Calculated properties

rorisite (CaFCl), -3% biaxial strain in the (001) plane
functional: LDA
average electron effective mass: 0.64 m_e

AlB2-type TaB2 [P6/mmm], at 4 GPa
functional: GGA-PBEsol
density of states within about 0.2 eV of the Fermi energy: 0.316 states/eV per atom
avg. Fermi velocity vF: 9.031 10⁵ m/s
ħω_p (directional average): 9.339 eV
free-carrier plasma energy in the ab plane: 9.213 eV
intraband plasma frequency ωp (E ∥ c): 9.586 eV
bulk resistivity × MFP, directional mean: 5.605 10⁻¹⁶ Ω m²

AlBNAs [No. 160], +2.4% biaxial strain in the (10-10) plane
functional: PBE0
calculated band gap Eg: 1.49 eV

AuCuIn2 [No. 164]
functional: r²SCAN
B0: 85 GPa